First-principles data

ZrF4(100) in the β phase, reaction Zr(PMe3)2* + 4 F* → Zr vacancy + ZrF4(PMe3)2(g) at a top Zr atom (originally bonded to 6 F), lateral cell area of 1.54 nm² / HSE06-D3(BJ)//r2SCAN+rVV10 (remark: not checked against measurements; a state may be metastable) / desorption energy of the etch product: 3.58 eV
amorphous AlOF, reaction Al(OCH3)3* → Al vacancy + Al(OCH3)3(g) at a top Al atom (originally bonded to 4 F and 2 O), in a rebuilt form of the surface, 1.39 nm² cell / rev-vdW-DF2//r2SCAN+rVV10 (remark: not checked against measurements; one site of one small amorphous model) / desorption energy of the etch product: 5.81 eV
NiCl2 (10-14) surface, reaction Ni(Me2amd)* + Cl* → Ni vacancy + NiCl(Me2amd)(g) (Me2amd = N,N'-dimethylacetamidinate) at a top Ni atom (originally bonded to 5 Cl), lateral cell area of 1.44 nm² / RPBE//r2SCAN+rVV10 (remark: not checked against measurements) / desorption energy of the etch product: 0.96 eV
adsorbate-free α-Al2O3(0001), reaction AlCl3(CO)* + 3 H* (on O) → Al vacancy holding 3 H + AlCl3(CO)(g) at a top Al atom (originally bonded to 3 O), lateral cell area of 1.37 nm² / rev-vdW-DF2//r2SCAN+rVV10 (remark: not checked against measurements; a state may be metastable) / desorption energy of the etch product: 2.70 eV